solid phase of Nb2Br10, molecular solid crystallizing in P-1, primitive cell containing 1 formula unit
functional: rev-vdW-DF2
average length of the Nb–Br bonds: 2.549 angstrom
shortest intermolecular Br···Br distance: 3.69 angstrom

pseudomorphic Ge on Si(001), Ge atom (bonded to 4 Ge at 2.42 Å; 8.0 Å into the Ge from the interface) in a stack
functional: HSE
remark: one small model of the interface
Ge IAO charge (ground state): 0.00 e

mono-H-terminated Si(100)-(2×1) (one H bonded to each dimer atom), etch step (*Si)2SiCl2 + HCl(g) → (*Si)SiCl3 + *SiH (HCl breaking the Si-Si back bond; once the site has reacted with 1 HCl), 1.18 nm² surface cell
functional: r²SCAN+rVV10
remark: not checked against measurements; other bonds change too
ΔE_rxn (separated reactants → product): 0.97 eV

freestanding AlN thin film with (10-10) orientation and 6 cation layers derived from the wurtzite structure (P63mc), 2×1 slab, coverage of 3 H2O per 31 Å² on each face
functional: r²SCAN+rVV10
remark: not checked against measurements
mean cation–N bond length for 4-coordinate N at the surface: 1.90 angstrom
mean net Bader charge of surface N coordinated to 4 metal atoms: -2.41 e
avg. M–NH2 bond length (surface NH2, bound to 1 cation): 1.79 angstrom
average Bader charge of surface NH2 bonded to 1 cation: -0.78 e
average charge from Bader analysis for surface NH3 not attached to any cation: 0.03 e
mean cation–O bond length for 3-coordinate O at the surface: 1.82 angstrom

(2×2)-O/Ru(0001) (0.25 ML, hcp hollow), C atom (in C3H7ClSi; bonded to 2 H, C and Si) of reacted Si(nPr)Cl3 (split into C3H7ClSi (on O and Ru) and 2 × Cl (on Ru)), coverage = 0.99/nm2
functional: PBEsol ΔSCF on r²SCAN+rVV10 geometries
remark: not checked against measurements; other products may be lower
core-level C 1s binding-energy shift (relative to C bonded to 2 H, C and Si in gaseous Si(nPr)Cl3, after adding the adsorbate-free surface's work function): -1.61 eV

single gas-phase pair of neutral Mg and Tc atoms, lowest-energy electronic solution found, classical scattering integral over the repulsive part of the pair potential, energy as ECM
functional: scalar-relativistic MP2
remark: not checked against measurements; less sure, as one determinant describes the pair poorly
σm at 100 eV: 3.61 Å²
σm at 300 eV: 2.09 Å²
σm at 1000 eV: 1.01 Å²
σm at 3000 eV: 0.481 Å²

polar orthorhombic (Pca21) Hf0.25Zr0.75O2 with uncompensated vacancies on 3.12% of the O sites, stress-free, one quasi-random Zr24Hf8O62 cell
functional: HSE
remark: not checked against measurements
direction-averaged clamped-strain static permittivity: 23.6
direction-averaged optical permittivity: 4.98
static dielectric tensor component ε11 at fixed strain, with 1 along the long axis a: 20.5
static relative permittivity εr along the b axis at constant strain: 25.4
εc at fixed strain (static, polar axis): 25.0

gas-phase reaction CoCp(C2H4)(CO) → CoCp(C2H4) + CO
functional: a collision-limit estimate on ωB97M(2)//PBE0-D3(BJ)
remark: not checked against measurements; far from the other functionals
upper-limit estimate of log10(k∞ / s⁻¹) at T = 200 °C: -13.2
upper-limit estimate of log10(k∞ / s⁻¹) at T = 300 °C: -7.6
upper-limit estimate of log10(k∞ / s⁻¹) at T = 400 °C: -3.7

a-SiO2 with a surface OH coverage of 4.1 per nm², reaction [C4H9O3P]H* + Hf(OtBu)4 → [C4H9O3P]Hf(OtBu)3* + tBuOH (Hf(OtBu)4 = tetrakis(tert-butoxo)hafnium) at a full inhibitor layer of butylphosphonic acid (bound by BuPO3H2 + OH* → PC4H10O3* + H2O; 3.4 per nm²), supercell area 1.45 nm², p_gas = 10 Pa
functional: transition-state theory on optB88-vdW//r²SCAN+rVV10
remark: not checked against measurements; crowded by its periodic images; from a constrained structure, not a true saddle; one patch of a glass that a learned potential made; the slab has a lower form; the top may be a constrained point on the way into the layer; with estimated vibrations
Arrhenius activation energy at 250 °C, relative to the adsorbed state: 0.48 eV
base-10 logarithm of the unimolecular rate constant from the adsorbed state in s⁻¹ at 250 °C: 4.1

Ni2Al3 in P-3m1, interstitial Ni
functional: r²SCAN
remark: this method missed its lab check on diffusion in compounds; a lower path may exist
activation energy for migration along [001]: 5.21 eV
Q∥c (formation plus migration), stoichiometric crystal at 300 °C: 5.77 eV

C15 NaPt2 in Fd-3m, r2SCAN structure
functional: PBEsol + Boltzmann transport with a constant mean free path
remark: the same calculation in r2SCAN missed its lab check
ordinary Hall coefficient for ωcτ ≪ 1 at 295 K (RH < 0 for electrons): 1.76 ×10⁻¹⁰ m³/C

amorphous InGaZnO4 with 6.9 OH per nm², reaction O-H* + Ru(EtCp)2 → O-Ru(EtCp)* + EtCpH (Ru(EtCp)2 = bis(ethylcyclopentadienyl)ruthenium) at a full inhibitor layer of (dimethylamino)trimethylsilane (bound by SiMe3(NMe2) + H* → SiC3H9* + C2H7N; 3.4 per nm²), less one molecule per cell,, 1.16 nm² cell
functional: r²SCAN+rVV10
remark: one patch of a glass that a learned potential made; the slab has a lower form
H–C distance of the forming or breaking bond in the activated complex: 1.34 angstrom
Ru–O distance of the forming or breaking bond in the activated complex: 2.21 angstrom
O–H distance of the forming or breaking bond in the activated complex: 1.40 angstrom
smallest of 5 reacting Ru–C interatomic distances at the saddle point: 2.25 angstrom
TS Ru–C distance (reacting, longest of 5): 3.60 angstrom

fluorinated monoclinic HfO2(001), with 7.6 bridging F per nm², etch step *HfF2 + HCl(g) → *HfF2-Cl + H (on 1 O) (HCl splitting its H-Cl bond), 1.06 nm² surface cell
functional: ωB97M-V//r²SCAN+rVV10
remark: not checked against measurements; the surface is metastable, as it has a lower form
ΔE_rxn (separated reactants → product): -1.47 eV

amorphous In-Ga-Zn-O (In:Ga:Zn = 4:2:3), O atom (bonded to 2 In and 1 Zn at 2.06 to 2.14 Å), quenched, defect-free, sample ID 2
functional: HSE06 on r²SCAN geometries
remark: such values missed their lab check; a learned potential made the glass
¹⁷O C_Q: 4.92 MHz

amorphous In-Ga oxide (In:Ga = 1:1), O atom (bonded to 3 In and 1 Ga at 1.91 to 2.27 Å), defect-free, quenched sample 2
functional: HSE06 on r²SCAN geometries
remark: such values missed their lab check; a learned potential made the glass
¹⁷O C_Q: -0.91 MHz

CH2CHCH2O on CO-precovered Rh(111) (5.7 CO/nm²), surface cell area 1.57 nm²
functional: optB88-vdW//rev-vdW-DF2
remark: the same calculation in rev-vdW-DF2 missed its lab check on clean surfaces
E_form (ref. CH4(g), H2O(g), H2(g)): 2.27 eV

pristine aluminum (111) surface, recoil ejection of Al from the surface, primary knock-on atom: outermost Al with 9 Al–Al bonds to the surface, 4.55 eV along the outward normal, 0.83 nm² simulation cell, 0 K, one trajectory
functional: r²SCAN molecular dynamics
mag. moment on the Al (atomic spheres, 81.32 fs): 0.00 μ_B
mag. moment on the Al (atomic spheres, 102.86 fs): 0.00 μ_B

O vacancy near the interface of amorphous HfO2 on one-layer WSe2, a-HfO2 side, 5.0 Å from interface 2, site with 3 Hf nearest neighbors
functional: HSE06+D3(BJ)
remark: one site in one model
total spin magnetic moment (q = 0): 0.00 μ_B
smallest Hf-Hf interatomic distance across the vacant site (charge state 0): 3.32 angstrom

H2O* → OH* + H* on Al/Co-terminated CoAl(110)
functional: RPBE//rev-vdW-DF2
activation energy from the adsorbed reactant: 0.61 eV
apparent activation energy relative to the gas-phase reactant: 0.49 eV

β-N4Si3, Ge–B defect pair (GeSi–BSi), defect charge of -1
functional: r²SCAN
atoms-in-molecules (AIM) charge of one nitrogen atom 0.9 Å from the defect's center: -2.02 e
atoms-in-molecules (AIM) charge of one nitrogen atom 1.9 Å from the defect's center: -2.27 e
mean QTAIM charge q(N) of 2 atoms 2.5 Å from the centre of the defect: -2.11 e
atoms-in-molecules (AIM) charge of one silicon atom 2.6 Å from the defect's center: 3.10 e
mean QTAIM charge q(N) of 2 atoms 2.7 Å from the centre of the defect: -2.28 e
atoms-in-molecules (AIM) charge of one nitrogen atom 3.1 Å from the defect's center: -2.13 e

NZr in Fm-3m, free-standing 0.43 nm diameter [110] nanowire, wire stoichiometry Zr2N2, 4 atoms in the 1D unit cell
functional: PBEsol on rescaled r²SCAN geometries
largest local magnetic moment on any atom: 0.33 μ_B
minimum local magnetic moment (negative if antiparallel to the largest): -0.02 μ_B
summed site magnetic moments Σm_i per 4-atom cell: 0.62 μ_B

gaseous TaI, name: tantalum monoiodide
functional: B2GP-PLYP-D3(BJ)//ωB97X-D3(BJ)
remark: not checked against measurements; includes a large, rough spin-orbit shift; a ground state's spin is unsure
adiabatic EA: 1.80 eV

the reaction SiF3I* → SiF3* + I* on Si/Ti-terminated C54-TiSi2(131) (axes a < b < c)
functional: harmonic transition-state theory on RPBE//rev-vdW-DF2
log10 k_fwd (s⁻¹) at 200 °C: 11.0
log10 k_fwd (s⁻¹) at 300 °C: 11.3
log10 k_fwd (s⁻¹) at 400 °C: 11.6
common logarithm of the rate constant of the back reaction in s⁻¹ per site, at 300 °C and unit coverages: -3.5
log10 of the reaction probability per incident gas molecule at 300 °C: -5.2

rutile O2Sn in P4_2/mnm, Al incorporated on the Sn sublattice (AlSn), -1 charge state, 1 × 10²⁰ defects per cm³, excluding phonon scattering by free carriers
functional: HSE06 (partly with r²SCAN force constants) + T-matrix and Boltzmann transport
remark: the same calculation in r2SCAN missed its lab check on dopants that give free carriers
average phonon-defect scattering rate at 1.5 THz due to the mass difference only: 0.42 ns⁻¹
average phonon-defect scattering rate at 2 THz due to the mass difference only: 1.3 ns⁻¹
average phonon-defect scattering rate at 3 THz due to the mass difference only: 7.4 ns⁻¹
average phonon-defect scattering rate at 4 THz due to the mass difference only: 27 ns⁻¹
average phonon-defect scattering rate at 6 THz due to the mass difference only: 59 ns⁻¹
average phonon-defect scattering rate at 8 THz due to the mass difference only: 33 ns⁻¹

reaction Al(CH3CH(CH2)CH3)2(CH2CHCH2)* → Al(CH3CH(CH2)CH3)(CH2CHCH2)* + CH3CH(CH2)CH3* on Al/Ni-terminated NiAl(110)
functional: RPBE//rev-vdW-DF2
remark: the barrier may be far too high, as the path may not begin at the reactant's lowest pose; the reactant is unbound in this method, so this means little
activation energy from the adsorbed reactant: 0.51 eV

the (-111) twin boundary in β-Ga2O3
functional: HSE
remark: not checked against measurements
grain boundary energy: 1.017 J/m²

pristine tungsten (100) surface, one impact of a neutral 15 eV He atom, projectile launched perpendicular to the surface, aimed to miss top-layer tungsten by 1.18 Å and tungsten 1.5 Å deep by 1.37 Å, 0 K substrate, depths taken from the highest host atom, negative above it
functional: r²SCAN molecular dynamics
remark: one trajectory, not a mean
kinetic energy of the substrate at t = 16.3 fs: 0.18 eV
kinetic energy of the substrate at t = 19.5 fs: 0.27 eV
kinetic energy of the substrate at t = 29 fs: 0.73 eV
kinetic energy of the substrate at t = 53.7 fs: 3.29 eV
kinetic energy of the substrate at t = 118.7 fs: 2.31 eV
kinetic energy of the substrate at t = 177.1 fs: 2.89 eV

gaseous SF5Cl⁻, doublet, anion of: chloropentafluorosulfur
functional: ωB97X-D3(BJ)
shortest distance from the central sulfur atom to a ligand fluorine atom: 1.604 angstrom
longest S(center)–F(ligand) distance: 1.666 angstrom
S–Cl interatomic distance: 2.529 angstrom
smallest angle between S–Cl and S–F bonds at the same S atom: 93 degrees
largest Cl–S–F bond angle: 180 degrees
narrowest F–S–F angle: 87 degrees

second transition state in the aqueous oxidation of the Si-Si bond of Si(OSiH3)2(SiH3)-SiH3 (a cluster model of silicon under its native oxide) by HO2⁻, 3 further explicit waters, etchant at 1 mol/L, multistep oxidation; at this point: Si-O forms, Si-Si breaks and O-O breaks
functional: B3LYP-D4/C-PCM
Si(central)–Si(leaving) bond length: 2.508 angstrom
magnitude of the imaginary frequency ν‡: 373 cm-1

gaseous Sn(SiMe3)Cl3⁺, doublet, cation of: trichloro(trimethylsilyl)tin
functional: ωB97X-D3(BJ)
Sn–Si interatomic distance: 2.809 angstrom
tin–chlorine distance (centre to ligand): 2.265 angstrom
angle Cl-Sn-Cl: 114 degrees
smallest angle between Sn–Cl and Sn–Si bonds at the same Sn atom: 104 degrees
largest Cl–Sn–Si bond angle: 105 degrees

clean α-Al2O3(0001), I atom (in HfI3; bonded to Hf, and to Al of the surface; one of 3 alike) of reacted HfI4 (split into HfI3 (on Al and O) and I (on Al)), coverage = 0.73/nm2
functional: HSE06 ΔSCF on r²SCAN+rVV10 geometries
remark: not checked against measurements; other products may be lower
ΔEB(I 3d5/2) relative to Hf-bonded I in HfI4 gas: -0.63 eV

Al2O3/In0.5Ga0.5As(001) with the substrate ending in a cation plane, O atom (bonded to 1 Al at 1.82 Å, 1 Ga at 1.91 Å and 1 In at 2.25 Å; 0.8 Å into the amorphous Al2O3 from the interface) in a stack
functional: PBEsol ΔSCF on HSE06 geometries
remark: atoms' shifts narrowly missed their lab check; one small model of the interface; the alloy is an ordered stand-in
O 1s BE shift (reference: mean peak position inside the amorphous Al2O3 film): -0.48 eV
initial-state O 1s CLS (vs. a-Al2O3 interior average): 1.00 eV
final-state contribution to the O 1s core-level shift relative to the mean line inside the amorphous Al2O3: -1.48 eV